DFT results

9R-barium metasilicate by GGA-PBE => calculated band gap 3.2 eV
SnYK in #62 by HSE => calculated band gap 1.1 eV
MnLiCl4 in #43 by r2SCAN+U+rVV10 => calculated band gap 1.2 eV
Li3SbSe4 in #215 by HSE => calculated band gap 2.9 eV